Simulation summary

* γ-titanium monohydride (space group P42/mmc, no. 131), at a pressure of 7.5 GPa: DFT-PBE DOS within ~0.2 eV of EF 0.564 states/eV per atom, ⟨vF⟩ 2.537 10⁵ m/s
* AlCu (space group P-6m2, no. 187), -1% strain applied along the [1-100] axis: DFT-PBE DOS within ~0.2 eV of EF 0.244 states/eV per atom, ⟨vF⟩ 8.290 10⁵ m/s, strain energy Es 0.658 meV per atom, uniaxial stress (tension positive) -1.052 GPa
* NbRu2Ir (space group Fm-3m, no. 225), constrained to the NbRu2Al lattice: PW91 DOS within ~0.2 eV of EF 1.971 states/eV per atom, ⟨vF⟩ 2.404 10⁵ m/s
* SnSi5 (space group P3m1), on the lattice of GeSi5: DFT-PBEsol DOS within ~0.2 eV of EF 0.116 states/eV per atom, modulus of rigidity (Hill average) 41.75 GPa, Hill Young's modulus EH 111.1 GPa, elastic constant C11 164.6 GPa, elastic constant C12 90.90 GPa, elastic constant C13 69.40 GPa
* LaInN2 (space group P4/mmm, no. 123), at a pressure of 6 GPa: PBEsol+D3 DOS within ~0.2 eV of EF 0.297 states/eV per atom, ⟨vF⟩ 3.220 10⁵ m/s
* Pt6GeSi2 (space group P-6, no. 174), +3% biaxial strain parallel to (0001): DFT-r2SCAN DOS within ~0.2 eV of EF 0.185 states/eV per atom, strain energy Es 15.63 meV per atom, average in-plane stress (tensile positive) 5.290 GPa
* SbSe3 (space group P4/mmm, no. 123), shear strain of +5.4% between the [001] and [100] directions: DFT-PBEsol DOS within ~0.2 eV of EF 0.559 states/eV per atom, strain energy Es 2.173 meV per atom, σ_shear 0.530 GPa
* RuSi2 (space group Fm-3m, no. 225), constrained to the NiSi2 lattice: DFT-PBE DOS within ~0.2 eV of EF 0.641 states/eV per atom, ⟨vF⟩ 6.173 10⁵ m/s, elastic constant C11 261.1 GPa, elastic constant C12 294.5 GPa, elastic constant C44 -35.90 GPa
* CoPtPd2Si4 (space group Pm, no. 6): DFT-PBE DOS within ~0.2 eV of EF 0.267 states/eV per atom
* PtTl4 (space group Im-3m, no. 229): DFT-PBE DOS within ~0.2 eV of EF 0.661 states/eV per atom
* Bi3ZnN (space group Pm-3m, no. 221): DFT-PBE DOS within ~0.2 eV of EF 0.528 states/eV per atom
* BaPbZrNbO6 (space group P4mm, no. 99), at a pressure of 5 GPa: DFT-PBEsol DOS within ~0.2 eV of EF 0.250 states/eV per atom
* Fe3NiB4 (space group Pm): DFT-PBE DOS within ~0.2 eV of EF 0.577 states/eV per atom, spin polarisation near the Fermi level -61.01 %, maximum site-projected spin moment 1.025 Bohr magnetons
* Ce2RuAlO6 (space group P4/mmm): DFT-PBEsol (remark: doubtful) DOS within ~0.2 eV of EF 1.340 states/eV per atom
* ReMoS2Se2, nanosheet, under an in-plane biaxial strain of +1%: DFT (LDA) DOS within ~0.2 eV of EF 0.556 states/eV per atom
* MgC12, nanosheet, constrained to the CdC12 lattice: DFT-PBE DOS within ~0.2 eV of EF 0.070 states/eV per atom